Calculated properties

## NH3⁺ + TiF4 + 2e⁻ fragmentation channel of gas-phase TiF4(NH3) under electron impact
ωB97M-V//ωB97X-D3(BJ) results
remark: not checked against measurements
thermochemical threshold energy at 0 K: 10.87 eV

## Mo in Im-3m, free-standing 0.16 nm thick (100) film, 1 atomic layer
RPBE on rescaled r2SCAN geometries results
remark: not checked against measurements; the relaxation wasn't fully converged
excess energy over the bulk crystal (0 K): 4.489 eV/atom
excess energy per nominal surface area (0 K): 3.57 J/m²

## the gas-phase ion-pair formation e⁻ + HfCp(OMe) → Hf(OMe)⁺ + Cp⁻ + e⁻
B2GP-PLYP-D3(BJ)//ωB97X-D3(BJ) results
remark: not checked against measurements
thermochemical threshold energy at 0 K: 8.59 eV

## zirconium monosilicide in Cmcm, No. 63, Si-rich by 0.2 at.%
PBEsol + transition-state theory with r2SCAN vibrations results
remark: the same calculation in r2SCAN missed its lab check on diffusion in compounds; a lower path may exist
Arrhenius activation energy at 300 °C of the net-transport (not tracer) diffusivity of whole formula units (along b): 5.61 eV
log10 of the net-transport (not tracer) diffusivity of whole formula units in cm²/s at 100 °C (along b): -75.5
log10 of the net-transport (not tracer) diffusivity of whole formula units in cm²/s at 300 °C (along b): -49.1
log10 of the net-transport (not tracer) diffusivity of whole formula units in cm²/s at 400 °C (along b): -41.7

## amorphous In-Zn oxide (In:Zn = 1:3), Zn atom (bonded to 5 O; to 4 O without the defect; 3.52 Å from the defect) at an O vacancy (charge 0; the missing O was bonded to 1 In and 3 Zn; nearest metals Zn at 1.7 Å, In at 1.9 Å, Zn at 2.1 Å, Zn at 2.4 Å and Zn at 3.2 Å)
DFT (r2SCAN) results
remark: such values missed their lab check; a learned potential made the glass; it may ionize in a larger cell
quadrupole coupling C_Q of ⁶⁷Zn: 22.1 MHz
field-gradient asymmetry η: 0.32

## SiGe (F-43m) with B on 3.7% of the Ge sites (8.7×10²⁰ cm⁻³), ordered alloy, periodic array of neutral dopants, at the undoped r2SCAN lattice, no spin-orbit coupling
LAK on r2SCAN geometries results
remark: not checked against measurements
Fermi level below the valence band edge (undoped host with as many holes in jellium): 0.320 eV

## AlN(10-10), with one F on each top Al and one H on each top N, after replacing 3.2 N per nm² by 3 F each, 0.93 nm² cell
HSE06//r2SCAN+rVV10 results
remark: a rebuilt layer, which a real surface needn't reach
highest occupied level of the slab's upper half (relative to vacuum): -9.66 eV
lowest unoccupied level of the slab's upper half (relative to vacuum): -4.42 eV

## B-doped wurtzite GaN with B on 4.17% of cation sites, (0001) film, biaxial strain ε = 0%, one Ga46B2N48 quasirandom cell, lowest-lying unconstrained +P to −P path found, 48 f.u.
DFT-LDA results
remark: not checked against measurements
switching barrier: 116.3 meV per formula unit

## gas-phase reaction Mo(MeCp)(CO)(NO) + Si(NH2)4 → MoH(NHSi(NH2)3)(MeCp)(CO)(NO), second reactant: a molecular model of an amino group; surface modeled: silicon nitride
ωB97M-V//ωB97X-D3(BJ) results
remark: not checked against measurements
activation enthalpy at 298 K (from separated reactants, singlet path): -1.4 kJ/mol

## amorphous In-Ga-Zn oxide (In:Ga:Zn = 2:3:1), In atom (bonded to 5 O at 2.13 to 2.18 Å), defect-free, quenched sample 1
HSE06 on r2SCAN geometries results
remark: such values missed their lab check, which had only other elements; a learned potential made the glass
quadrupole coupling C_Q of ¹¹⁵In: -160 MHz

## CHCHCCHC(ads) on Co(0001)
rev-vdW-DF2 results
net Bader charge on the adsorbate: -1.28 e
work function change on adsorption (one adsorbate per 0.85 nm²): -0.55 eV
highest harmonic wavenumber of the adsorbate: 2984 cm-1

## (Sb, N) co-doped rutile TiO2 with 2 Sb replacing Ti and 2 N replacing O in 8 formula units, lowest-energy configuration found, relaxed to zero stress, space group Cm, parent rutile axes with a ≤ b
DFT (PBEsol) results
remark: not checked against measurements; functionals disagree on whether it's polar; undoped rutile TiO2 comes out much too soft; includes local shifts around the defects
mean polar displacement of Ti along a: 0.029 Å
mean polar displacement of Ti along b: 0.029 Å
mean polar displacement of Ti along c: 0.042 Å

## splitting of surface-bound NH2N into surface-bound NH2 and one nitrogen adatom on the hafnium/nitrogen-terminated (100) face of HfN
r2SCAN+rVV10//rev-vdW-DF2 results
remark: not checked against measurements; the program warned about an electronic state
reaction energy (each species adsorbed separately): -1.27 eV

## Ta(NMe2)5 adsorbed on bare RuAl(110), non-dissociative adsorption, θ = 1.00 nm⁻²
rev-vdW-DF2 results
remark: at best metastable, as a reacted form is lower in r2SCAN+rVV10
shortest bond from adsorbate N to surface Ru: 2.19 Å

## gaseous ZnH(SiH3), name: hydrido(silyl)zinc
r2SCAN-D4//ωB97X-D3(BJ) results
remark: not checked against measurements
vertical ionization energy: 9.44 eV
adiabatic ionization energy: 8.94 eV
adiabatic electron affinity: 0.20 eV
anion vertical detachment energy: 0.84 eV

## HCl-mediated Ti–O bond scission in the TiO2 model cluster TiF3-OTi(OH)3 in water, explicit solvation by 3 extra waters, 1 molar etchant in preassociated form, bond from metal to entering group formed first
ωB97M-V/C-PCM//B3LYP-D4 results
remark: this method missed its lab check; includes the metal's uptake of water; the metal may hold too few waters; forms with a further bridge, which can be much lower, were left out
Gibbs energy of the reactant complex relative to the separated reactants (25 °C): -19.9 kJ/mol
Gibbs energy of the first transition state relative to the separated reactants (Ti-Cl forms, 25 °C): -13.8 kJ/mol
Gibbs energy of the first intermediate relative to the separated reactants (with the bond whole and a new group other than water on the metal, 25 °C): -38.1 kJ/mol
Gibbs energy of the second transition state relative to the separated reactants (H transfer, 25 °C): -15.5 kJ/mol
Gibbs energy of the second intermediate relative to the separated reactants (with the bond whole and a new group other than water on the metal, 25 °C): -30.6 kJ/mol
Gibbs energy of the third transition state relative to the separated reactants (Ti-O breaks, 25 °C): 19.7 kJ/mol

## ZrO2, tetragonal, S.G. P42/nmc, 12.5% of cation sites occupied by Ce, in-plane lattice fixed to the polar phase's (001) plane at -2% biaxial strain, most stable orientation of this phase, one Zr28Ce4O64 special quasirandom structure
DFT (PBEsol) results
remark: the same calculation in r2SCAN+rVV10 missed its lab check
mean static permittivity (at fixed strain): 44.5
static permittivity normal to the film (at fixed strain, with its fourfold axis along the film's normal): 22.6
lowest principal static permittivity (at fixed strain): 22.6
middle principal static permittivity (at fixed strain): 50.4
highest principal static permittivity (at fixed strain): 60.4

## cluster of 6 Co atoms on Cu(100), not reacted with the substrate
RPBE results
remark: the same calculation in r2SCAN+rVV10 missed its lab check
energy of the heaped or upright form less the flat-lying form: 0.19 eV

## amorphous In2O3, O atom (bonded to 4 In at 2.18 to 2.31 Å) (the lower in coupling of 2 such), defect-free, quenched sample 4
DFT (r2SCAN) results
remark: such values missed their lab check; a learned potential made the glass
quadrupole coupling C_Q of ¹⁷O: -1.70 MHz
field-gradient asymmetry η: 0.70

## amorphous In-Ga-Zn oxide (In:Ga:Zn = 1:1:4), O atom (neighbours Zn at 1.87 Å (which has 4 O), Zn at 2.07 Å (4 O), In at 2.10 Å (5 O), Zn at 2.44 Å (5 O); 3.99 Å from the defect) at an O vacancy (charge 0; the missing O was bonded to 1 Ga and 2 Zn; nearest metals Ga at 1.5 Å, Zn at 1.7 Å, Zn at 1.7 Å, Zn at 3.4 Å and Zn at 3.4 Å), 1 eV broadening, energy scale calibrated to ZnO's measured peak
r2SCAN with half a core hole results
remark: not checked against measurements; a learned potential made the glass
peak cross-section of the O K-edge absorption (1st of 4 peaks): 0.82 Mb
peak cross-section of the O K-edge absorption (2nd of 4 peaks): 0.97 Mb
peak cross-section of the O K-edge absorption (3rd of 4 peaks): 0.92 Mb
peak cross-section of the O K-edge absorption (4th of 4 peaks): 0.38 Mb

## hydroxylated monoclinic ZrO2 (-111) surface with a bridging OH density of 4.5 nm⁻², reaction O-H* + MoO2Cl2 → O-MoO2Cl* + HCl at a full inhibitor layer of acetylacetone (enol) (bound by Hacac + OH* → C5H7O2* + H2O; 3.0 per nm²), in-plane cell area 1.33 nm², pressure of the gas 10 Pa
transition-state theory on ωB97M-V//r2SCAN+rVV10 results
remark: not checked against measurements; with estimated vibrations
Arrhenius activation energy of the reaction from the adsorbed state (400 °C): 1.28 eV
log10 of the rate constant of the reaction from the adsorbed state in s⁻¹ (400 °C): 3.6
log10 of the reverse rate constant in s⁻¹ (400 °C): 5.4
Arrhenius activation energy of desorption of the gaseous product (400 °C): 0.40 eV
log10 of the rate constant of desorption of the gaseous product in s⁻¹ (400 °C): 12.2
log10 of the reaction probability per collision (400 °C): -8.0

## InAs in F-43m, Sn on In's site at the coherent twin boundary on (111), a rotation twin, charge +1
DFT (r2SCAN) results
Bader charge of Sn (on the site nearest the fault plane): 0.84 e
distance from Sn to its nearest atom (on the site nearest the fault plane): 2.643 Å
Bader charge of Sn (far from the fault): 0.84 e
distance from Sn to its nearest atom (far from the fault): 2.641 Å

## Sn on Se's site in free-standing monolayer SnSe (puckered)
rev-vdW-DF2 results
remark: one charge is never the lowest in HSE06 (negative U); such values missed their lab check
transition level above valence band (+1/0): 0.13 eV
transition level below conduction band (+1/0): 0.88 eV
transition level relative to the vacuum level (+1/0): -4.40 eV

## Zn and Ti co-doped wurtzite Al0.67Sc0.33N (2.08% and 2.08% of cation sites, respectively), zero external stress, random alloy modelled by one Al30Sc16TiZnN48 SQS
hybrid DFT (HSE06) results
remark: this method missed its lab check
calculated band gap (counting any defect levels): 4.1 eV